{"compound": "a-Al2O3 (7.2 OH/nm²)", "system": "N atom (in C16H41HfN4; bonded to H, 2 C and Hf) of reacted Hf(NEt2)4 (turned into C16H41HfN4 (with H from the slab, on O)), 0.45 nm⁻² coverage", "method": "HSE06 ΔSCF on r2SCAN+rVV10 geometries", "remark": "its lab check passed, but had no case like this; one small patch, and a learned potential made the glass; the surface is metastable, as it has a lower form; other products may be lower", "N 1s BE (vs. E_vac of the adsorbate-free surface, one-point calibration to experiment) [eV]": 404.30}
{"compound": "a-HfO2 (6.7 OH/nm²)", "system": "N atom (in C7H12HfNO; bonded to 2 C and Hf) of the adsorbed product of the step O-Hf(C5H5)(NMe2)2* + H2O → O-Hf(C5H5)(NMe2)(OH)* + HNMe2 (earlier: HfCp(NMe2)3 binds at O-H and loses NMe2 as HNMe2), 0.84 nm⁻² coverage", "method": "r2SCAN ΔSCF on r2SCAN+rVV10 geometries", "remark": "its lab check passed, but had no case like this; one small patch, and a learned potential made the glass; the product may have lower forms", "N 1s BE (vs. E_vac of the adsorbate-free surface, one-point calibration to experiment) [eV]": 401.99}
{"compound": "α-cristobalite SiO2(101) with 4.9 F per nm²", "system": "N atom (bonded to 2 C and Si, and to Si of the surface) of intact adsorbed SiMe2(NMe2)2, coverage 0.61 per nm²", "method": "HSE06 ΔSCF on r2SCAN+rVV10 geometries", "remark": "its lab check passed, but had no case like this", "N 1s BE (vs. E_vac of the adsorbate-free surface, one-point calibration to experiment) [eV]": 405.76}
{"compound": "amorphous Si2N2O with 1.7 NH2, 3.4 OH and 3.4 NH per nm²", "system": "surface N atom (bonded to H and 3 Si; donating an H bond to O; 2.0 Å below the adsorbate-free surface's top heavy atom) beside intact adsorbed HfI4, coverage 0.85 per nm²", "method": "HSE06 ΔSCF on r2SCAN+rVV10 geometries", "remark": "its lab check passed, but had no case like this; one small patch, and a learned potential made the glass; the surface is metastable, as it has a lower form; a bond of the surface opens", "N 1s BE (vs. E_vac of the adsorbate-free surface, one-point calibration to experiment) [eV]": 404.01, "N 1s CLS relative to the substrate component [eV]": 1.74}
{"compound": "clean β-Ga2O3(010) slab", "system": "N atom (in C6H18HfN3; bonded to 2 C and Hf) of the adsorbed product of the step Hf(NMe2)4 → Hf(NMe2)3* + NMe2*, 0.73 nm⁻² coverage", "method": "HSE06 ΔSCF on r2SCAN+rVV10 geometries", "remark": "its lab check passed, but had no case like this; the surface is metastable, as it has a lower form; the product may have lower forms", "N 1s BE (vs. E_vac of the adsorbate-free surface, one-point calibration to experiment) [eV]": 403.93}
{"compound": "Ru(0001) slab with H adatoms in threefold fcc sites at full monolayer coverage", "system": "N atom (in a molecule with no bond to the surface; bonded to 2 C and Si; one of 2 alike) of intact adsorbed SiMe2(NMe2)2, 0.99 nm⁻² coverage", "method": "PBEsol ΔSCF on r2SCAN+rVV10 geometries", "remark": "its lab check passed, but had no case like this; at best metastable, as a reacted form is lower; the hole is probably overscreened in this small cell", "N 1s binding energy (referenced to the Fermi level, calibrated to one measured line) [eV]": 398.28}
{"compound": "bare Mo(110) surface", "system": "N atom (bonded to 2 C and Hf, and to Mo of the surface; one of 3 alike) of intact adsorbed Hf(NEt2)4, 0.65 nm⁻² coverage", "method": "RPBE ΔSCF on r2SCAN+rVV10 geometries", "remark": "its lab check passed, but had no case like this", "N 1s binding energy (referenced to the Fermi level, calibrated to one measured line) [eV]": 398.64}
{"compound": "bare cubic TaN(100), distorted", "system": "surface N atom (bonded to 2 Ta, and to C of the adsorbate; 0.7 Å above the adsorbate-free surface's top heavy atom) beside intact adsorbed CO2, coverage 0.65 per nm²", "method": "RPBE ΔSCF on r2SCAN+rVV10 geometries", "remark": "its lab check passed, but had no case like this; the thin slab distorts; the surface is metastable, as it has a lower form; the slab is probably too thin, so it may be 0.4 eV off; a bond of the surface opens", "N 1s binding energy (referenced to the Fermi level, calibrated to one measured line) [eV]": 397.14, "N 1s CLS relative to the substrate component [eV]": -1.31}
{"compound": "F- and NH-terminated amorphous Si3N4 (4.3 and 4.3 per nm², respectively)", "system": "surface N atom (bonded to H and Si, and to O of the adsorbate; 0.4 Å below the adsorbate-free surface's top heavy atom) beside reacted O3 (split into O (on N) and O2 (on Si)), 0.86 nm⁻² coverage", "method": "PBEsol ΔSCF on r2SCAN+rVV10 geometries", "remark": "its lab check passed, but had no case like this; one small patch, and a learned potential made the glass; the surface is metastable, as it has a lower form; other products may be lower", "N 1s BE (vs. E_vac of the adsorbate-free surface, one-point calibration to experiment) [eV]": 405.48, "N 1s CLS relative to the substrate component [eV]": 2.55}
{"compound": "hydroxylated anatase TiO2 (001) facet with 4.7 singly coordinated OH groups per nm²", "system": "N atom (bonded to 2 C and Hf, and to Ti of the surface) of intact adsorbed HfCp(NMe2)3, 0.78 nm⁻² coverage", "method": "r2SCAN ΔSCF on r2SCAN+rVV10 geometries", "remark": "its lab check passed, but had no case like this; the real surface's full reconstruction is left out; at best metastable, as a reacted form is lower", "N 1s BE (vs. E_vac of the adsorbate-free surface, one-point calibration to experiment) [eV]": 403.80}
{"compound": "hydroxylated (0001) surface of wurtzite ZnO with 5.6 bridging OH groups per nm²", "system": "N atom (bonded to H and 2 C, and to Zn of the surface; donating an H bond to O) of intact adsorbed HNMe2, 0.92 nm⁻² coverage", "method": "PBEsol ΔSCF on r2SCAN+rVV10 geometries", "remark": "the slab has an unscreened polarization field; the slab's own field lowers the top's lines by roughly 0.2 eV against the substrate's; a bond of the surface opens", "N 1s BE (vs. E_vac of the adsorbate-free surface, one-point calibration to experiment) [eV]": 403.37}
{"compound": "bare TiN(100)", "system": "surface N atom (bonded to 5 Ti, and to In of the adsorbate; 0.1 Å below the adsorbate-free surface's top heavy atom) beside the adsorbed product of the step InMe3 → InMe2* + Me*, coverage 0.86 per nm²", "method": "RPBE ΔSCF on r2SCAN+rVV10 geometries", "remark": "its lab check passed, but had no case like this; the product may have lower forms", "N 1s binding energy (referenced to the Fermi level, calibrated to one measured line) [eV]": 396.90, "N 1s CLS relative to the substrate component [eV]": -0.32}
{"compound": "hydroxylated monoclinic ZrO2 (-111) facet with 4.5 μ-OH groups per nm²", "system": "N atom (in C4H13HfN2O; bonded to 2 C and Hf) of the adsorbed product of the step O-Hf(NMe2)3* + H2O → O-Hf(NMe2)2(OH)* + HNMe2 (earlier: Hf(NMe2)4 binds at O-H and loses NMe2 as HNMe2), 0.75 nm⁻² coverage", "method": "HSE06 ΔSCF on r2SCAN+rVV10 geometries", "remark": "its lab check passed, but had no case like this; the product may have lower forms", "N 1s BE (vs. E_vac of the adsorbate-free surface, one-point calibration to experiment) [eV]": 402.41}
{"compound": "SiO2/Si(001) (model 3)", "system": "added N atom (bonded to 2 H at 1.00 to 1.01 Å and 1 Si at 1.71 Å; 0.2 Å into the amorphous SiO2 from the interface) at a Si dangling bond (backed by three Si, a centre of the Pb family) with added NH2 (charge 0; 0.1 Å into the amorphous SiO2 from the interface) in a stack", "method": "PBEsol ΔSCF on HSE06 geometries", "remark": "atoms' shifts narrowly missed their lab check; one small model of the interface", "N 1s BE (vs. Si VBM, calibrated to one measured peak) [eV]": 397.71}
{"compound": "a-Ta2O5 (4.7 OH/nm²)", "system": "N atom (in C4H14N2OZr; bonded to 2 C and Zr; accepting an H bond from O) of the adsorbed product of the step O-Zr(NMe2)3* + H2O → O-Zr(NMe2)2(OH)* + HNMe2 (earlier: Zr(NMe2)4 binds at O-H and loses NMe2 as HNMe2), 0.79 nm⁻² coverage", "method": "PBEsol ΔSCF on r2SCAN+rVV10 geometries", "remark": "its lab check passed, but had no case like this; one small patch, and a learned potential made the glass; the surface is metastable, as it has a lower form; one NMe2 had taken a further hydrogen beforehand, which the equation doesn't show; the product may have lower forms", "N 1s BE (vs. E_vac of the adsorbate-free surface, one-point calibration to experiment) [eV]": 403.12}
{"compound": "chlorine-passivated Si(100)-2×1 surface with a single Cl on every dimer atom", "system": "N atom (in C6H18AlN3; bonded to 2 C and Al; one of 2 alike) of reacted Al(NMe2)3 (turned into C6H18AlClN3 (with Cl from the slab, on Si)), 0.85 nm⁻² coverage", "method": "r2SCAN ΔSCF on r2SCAN+rVV10 geometries", "remark": "its lab check passed, but had no case like this; other products may be lower", "N 1s BE (vs. E_vac of the adsorbate-free surface, one-point calibration to experiment) [eV]": 402.24}